Simulation summary

At the harmonic transition-state theory on r2SCAN+rVV10//rev-vdW-DF2 level, *CH3CH → *CH3C + *H over Ir(211) (remark: the same calculation in rev-vdW-DF2 missed its lab check on barriers) shows a log10(k1/s⁻¹), forward step, T = 200 °C of 10.9, a log10(k1/s⁻¹), forward step, T = 300 °C of 11.3, a log10(k1/s⁻¹), forward step, T = 400 °C of 11.6 and a log10 of the reverse rate coefficient in s⁻¹ per surface site at 300 °C, for unit coverages of the reacting species of 4.8.

According to harmonic transition-state theory on RPBE//rev-vdW-DF2, the surface reaction Si(CH3)3(OH)_ads → Si(CH3)3_ads + OH_ads over Ru(0001) has a log10(k1/s⁻¹), forward step, T = 200 °C of -3.5, a log10(k1/s⁻¹), forward step, T = 300 °C of -0.8, a log10(k1/s⁻¹), forward step, T = 400 °C of 1.1, a log10 of the reverse rate coefficient in s⁻¹ per surface site at 300 °C, for unit coverages of the reacting species of 5.9 and a log10 of the reactive uptake coefficient per gas-surface collision at T = 300 °C of -18.5.

According to harmonic transition-state theory on optB88-vdW//rev-vdW-DF2, the reaction Mo(C6H6)2* → Mo(cyclo[CCHCHCHCHCH])(C6H6)* + H* on Mo(110) precovered with 11.4 H per nm² (lateral cell area: 1.75 nm²) (remark: the same calculation in rev-vdW-DF2 missed its lab check on clean surfaces' barriers; the barrier may be too high, as the path starts above the reactants' lowest state; may be too fast, as any rise to the separated fragments isn't counted) has a log10(k1/s⁻¹), forward step, T = 200 °C of 6.2, a log10(k1/s⁻¹), forward step, T = 300 °C of 7.3 and a log10(k1/s⁻¹), forward step, T = 400 °C of 8.1.

According to harmonic transition-state theory on RPBE//rev-vdW-DF2, c-[CCCH2CHCCCHCH2]* → CCHCH2CCCH2CHC* on Rh(211) has a log10(k1/s⁻¹), forward step, T = 200 °C of 3.9, a log10(k1/s⁻¹), forward step, T = 300 °C of 5.6, a log10(k1/s⁻¹), forward step, T = 400 °C of 6.8 and a base-10 logarithm of the reverse reaction rate constant in s⁻¹ at 300 °C of 2.1.